Calculations on the L12 Ni3Pt (111) surface in Pm-3m (4.2 Å film) with DFT (LDA) (remark: doubtful) yield a net magnetic moment μ of 0.63 μB/atom.

With DFT-PBE, we obtain for a sheet of ZrTiTe3Se a density of states within about 0.4 eV of the Fermi energy of 0.365 states/eV per atom and a mixing enthalpy ΔH_mix with respect to ZrTiSe4 and ZrTiTe4 in the same 2D structure of 0.208 meV per atom.